a 4-atom Sn cluster on monolayer WSe2, unreacted with the surface
functional: r²SCAN+rVV10
remark: this method missed its lab check; the flat form isn't level
energy of the heaped or upright form less the flat-lying form: 0.75 eV

Rh_2 cluster adsorbed on the α-cristobalite SiO2(101) surface at a coverage of 4.9 single silanols/nm², unreacted with the surface
functional: HSE06+D3(BJ)//r²SCAN+rVV10
remark: the same calculation in r2SCAN+rVV10 missed its lab check; rests on an intact structure that is metastable against reacting with the surface
energy of the heaped or upright form less the flat-lying form: 0.00 eV

Ta_3 on single-layer MoS2, unreacted with the surface
functional: rev-vdW-DF2
remark: the same calculation in r2SCAN+rVV10 missed its lab check; rests on an intact structure that is metastable against reacting with the surface
energy of the heaped or upright form less the flat-lying form: 1.43 eV

4-atom Ir cluster on TiN(111), with a full layer of O in the places of the next N, and H on one O in three, unreacted with the surface
functional: RPBE
remark: the same calculation in r2SCAN+rVV10 missed its lab check; a larger cell may hold a lower, longer shape; rests on an intact structure that is metastable against reacting with the surface; an idealized termination; the flat form isn't level
energy of the heaped or upright form less the flat-lying form: -1.12 eV